Within r2SCAN+rVV10, the reaction Ru(tmm)(CO)3 → Ru(tmm)(CO)2* + CO (Ru(tmm)(CO)3 = tricarbonyl(trimethylenemethane)ruthenium) at a full inhibitor layer of trimethoxy(phenyl)silane (bound by SiPh(OMe)3 + H* → SiC8H11O2* + CH4O; 2.1 per nm²), less one molecule per cell, on a-SiO2 (4.1 OH/nm²) (1.45 nm² cell) (remark: not checked against measurements; an unconfirmed saddle; one patch of a glass that a learned potential made; the reference layer relaxed to a lower form; the slab has a lower form) is found to have a transition-state energy referenced to the reactants at infinite separation of 1.05 eV, a surface reaction barrier starting from the adsorbed state of 1.83 eV and an E_TS(inhibited) − E_TS(uninhibited), each at its best site of 0.02 eV.